According to N12, the (110) surface of SnMoO4 [I41md] (4.7 Å film) (remark: not the ground state) has an ionization energy of 6.62 eV.
At the DFT-LDA level, a sheet of BeTlSbCl6 [P3] (1 layer) (remark: doubtful) shows an ionization energy of 4.08 eV.
According to DFT (PBEsol), the (100) surface of MgCu2GeSe4 [I-42m] (8.6 Å film) has an ionization energy of 5.40 eV.
According to HSE06 hybrid DFT, a (110)-oriented surface of barium chromate [I4_1/amd, tetragonal] (11.1-Å-thick slab) has an ionization energy of 7.86 eV.
According to HISS, an isolated sheet of titanium trisulfide [Cmcm, orthorhombic] (1 ML) has an ionization energy of 6.07 eV.
At the BEEF-vdW level, the (10-10) surface of Pb2Sn4S3Se3 [P-3m1] (3.6 Å film) shows an ionization energy of 4.82 eV.
According to DFT (PBEsol), an isolated sheet of ZrHf3S8 has an ionization energy of 6.33 eV.
According to BEEF-vdW, an isolated sheet of Pt5Se9Te [Cm, monoclinic] (2L) (remark: doubtful) has an ionization energy of 5.32 eV.